1. PdInSn (space group Fmmm, #69): r2SCAN meta-GGA net moment 0.00 μB per atom
2. NbIr3(100)/WO3(001) junction: r2SCAN+rVV10 (remark: this method failed a lab check: work of separation) work of separation 1.97 J/m²